When orthorhombic As7 Cr7 O48 Sn8 Ta1 Y1 [Cmm2] is calculated with r2SCAN+U, the bulk elastic modulus is 216 GPa. When tetragonal Ti-Re-Be compound Ti2ReBe [P4/mmm] is calculated with r2SCAN, the bulk elastic modulus is 163 GPa. When rhombohedral In2 Ni4 O12 Rh1 Ru1 [R3] is calculated with r2SCAN, the bulk elastic modulus is 185 GPa. We ran r2SCAN on orthorhombic hafnium tungsten nitride (HfW2N4) [Pbcn] and found that its bulk elastic modulus is 284 GPa.